Computed values

According to r²SCAN+rVV10, Au2RuTe3 in Pca21 has a ΔE_f of -0.1 eV per atom.
According to r²SCAN+rVV10, HgWI6 in P42/mcm has a net magnetic moment μ of 0.0 μB/atom.
According to DFT (r2SCAN), Mn7FeCo16Si8 in Fm-3m has a ΔE_f of -0.5 eV per atom.
According to PBEsol+DMFT at 600 K, dehydrated dioptase (copper(II) metasilicate) (double counting: following, bands: pbesol, kelvin: 600) has a relative DMFT spectral weight of the magnetic ions at the poorer gap edge (taken as 0 for no gap or a gap set by a wide band) of 44 %.
According to r²SCAN+rVV10, MgNb2Ru2Se8 in C2/m (no spin) has an atomic volume of 22 Å3/atom.
At the DFT (r2SCAN) level, the (1-10) surface plane of Mn2Fe5 in P-1 shows a work function φ of 3.9 eV.
At the DFT (r2SCAN) level, Mn4NiIrAs in P4/mmm shows a compression modulus of 103 GPa.
At the r²SCAN+U level, Ba3VO5 in I4/mcm shows an atomic volume of 17 Å3/atom.
According to DFT (r2SCAN), Rb2SrBeH6 in Pmc21 has a ΔE_f of -0.4 eV per atom.
At the r²SCAN+rVV10 level, phosphorus dioxide fluoride (PO2F) in P212121 shows a compression modulus of 25 GPa.
According to DFT-PBEsol, ζ-diiron nitride has a shear modulus of 108 GPa and an E of 285 GPa.
According to r²SCAN+rVV10, Fe2Ni2PdAs4 in Pmn21 has a largest atom-resolved magnetic moment of 2.17 Bohr magnetons, a magnetization of 0.01 T, an unsigned degree of spin polarisation at E_F of 1 % and a ferromagnetic stabilization energy relative to the lowest competing magnetic order of -99 meV per magnetic atom.